DFT-HSE06 gives chalcopyrite AlLiTe₂ a calculated smallest valence-to-conduction band gap at the same k-point of 3.126 eV.

DFT-r2SCAN predicts that Hf₃Zr₂TiAg₆ intermetallic in Cmm2, no. 35 has a D(E) averaged from about 0.4 eV below to about 0.4 eV above EF of 0.518 states/eV per atom, a GH of 53.28 GPa, a Young's modulus (Voigt–Reuss–Hill average) of 139.5 GPa, an excess enthalpy over a mechanical mixture of P4mm HfZrAg₂ and P4mm HfTiAg₂ of 7.940 meV atom⁻¹, a polycrystalline Poisson's ratio ν (Hill average) of 0.309 and a speed of sound (longitudinal, polycrystalline) of 4.349 km s⁻¹.

DD-r²SCANH gives the point defect Hg_Ag in silver manganese fluoride (Ag₂MnF₆) in C2/m, no. 12 (1 out of 6) (remark: doubtful) a calculated max. energy gap near EF of 2.348 eV.

PET-OMat-S (machine-learned potential) gives the neutral point defect V_Ga (site 2 of 3) in Ga₇P₆As in R3, no. 146 (28-atom supercell, referenced to the pure elements) a defect formation energy of 3.97 eV.

DFT-PBEsol gives rubidium silver gallium fluoride (RbAgGaF₆) in C2, no. 5 a cell volume per atom of 17.7 Å³/atom.

DFT-HSE06 predicts that a sheet of AuCoF6 has a calculated max. energy gap near EF of 3.399 eV, a calculated HOMO-LUMO gap of 3.399 eV and a maximum local spin moment of 3.137 μB.

r²SCAN+rVV10 gives AuIn6Bi2 in P2/m (remark: doubtful: it includes the strain energy of another functional's geometry) a formation energy of -0.04 eV atom⁻¹.

HISS+SOC predicts that the (001) facet of hafnium nitride (Hf₂N) in Pnnm, no. 58 (film thickness 9.6 Å) (remark: doubtful: it includes the strain energy of another functional's geometry) has a surface formation energy of 2.62 J/m^2.

DFT (LDA) gives the (11-20) surface of MgLaNi2Ga2 in P-3m1 (4.2 Å film) a D(E) averaged from about 0.2 eV below to about 0.2 eV above EF of 0.712 states/eV per atom.

DFT-r2SCAN gives the point defect Fe_Mn in a sheet of manganese sulfide (MnS₂) (14.3% Fe substitution) (remark: doubtful: the moment doesn't fit the electron count, so bands are partly filled on this k-mesh) a total magnetic moment per cell of 19.85 μB and a maximum local spin moment of 3.088 μB.

DFT-HSE06 gives the (110) surface of TaFe in Pm-3m (6.4 Å film) (remark: doubtful: it includes the strain energy of another functional's geometry) a surface formation energy of 2.76 J/m^2.

BEEF-vdW gives the (110) facet of Sc₃Rh₂Ag intermetallic in P4/mmm, no. 123 (film thickness 4.5 Å) a workfunction of 3.68 eV.

PET-OMat-S (machine-learned potential) gives the point defect Cl_S (site 1 of 3) in CuY₃SiS₇ in P6₃, no. 173 (1 out of 28) a substitutional energy of 0.02 eV.

DFT-r2SCAN gives the (11-20) surface of Zn2Al3 in P-3m1 (9.8 Å film) a calculated bandgap energy of 0.00 eV.

r²SCAN+rVV10 predicts that the neutral point defect V_O (site 1 of 3) in double perovskite NbAlCa₂O₆ (40 atoms per supercell) has a calculated max. energy gap near EF of 3.106 eV and a calculated HOMO-LUMO gap of 0.741 eV.

PET-OMat-S (machine-learned potential) predicts that Hf₃Pt₂NiAl₃ intermetallic in P-62m, no. 189 has a cell volume per atom of 17.0 Å³/atom.

DFT-HSE06 predicts that the point defect K_Sr in strontium oxide (SrO₂) in Cmcm, no. 63 (1 out of 12) has a calculated max. energy gap near EF of 3.809 eV, a calculated HOMO-LUMO gap of 0.417 eV, a total magnetic moment per cell of 1 μB and a maximum local spin moment of 0.300 μB.

PET-OMat-S (machine-learned potential) gives the (110) surface of La2AuGe in Fm-3m (5.3 Å film) a surface formation energy of 0.66 J/m^2.

DFT-HSE06 predicts that potassium thallium telluride (KTlTe₂) in I4/mcm, no. 140 has a cell volume per atom of 35.9 Å³/atom.

DFT-HSE06 predicts that the point defect Cr_Cu (4-fold site) in α-V₂Cu₃O₈ in P-1, no. 2 (1 out of 6) has a calculated HOMO-LUMO gap of 2.153 eV, a total magnetic moment per cell of 9 μB and a maximum local spin moment of 3.233 μB.

DFT-HSE06 predicts that YCu₂Zn intermetallic in Pnma, no. 62 has a calculated bandgap energy of 0.00 eV.

DFT-HSE06 gives Hf substituting for V (site 2 of 2) in Sc3VO6 in R-3 (1 in 4) (remark: doubtful: it includes the strain energy of another functional's geometry) a substitutional energy of -1.46 eV.

PET-OMAD-S (machine-learned potential) predicts that ordered Sn₀.₆Si₀.₂Ge₀.₂ in Imm2, no. 44 has a GH of 22.52 GPa, a Young's modulus (Voigt–Reuss–Hill average) of 58.70 GPa, a maximum zone-centre vibrational frequency of the computational cell of 386.8 cm-1, an excess enthalpy over a mechanical mixture of Imm2 Sn₃Si₂ and Imm2 Sn₃Ge₂ of -0.158 meV atom⁻¹, a polycrystalline Poisson's ratio ν (Hill average) of 0.304 and a calculated Vickers hardness (empirical relation) of 3.400 GPa.

optB88-vdW gives magnesium cadmium zinc telluride (Mg₂CdZnTe₄) in R3m, no. 160 a calculated smallest valence-to-conduction band gap at the same k-point of 1.229 eV.